Calculated properties

formula; symmetry; system; theory; enthalpy of solution of Ru substituting for Mo [eV]; solution energy of Ru on the Mo site at saturation [eV]; ΔV per Ru-for-Mo substitution [Å3]; binding energy E_bind of the Ru–vacancy pair (Ru on the Mo sublattice) [eV]
WMo; Cmmm; dilute Ru solute; DFT-r2SCAN; 0.72; 0.79; -1.8; 0.42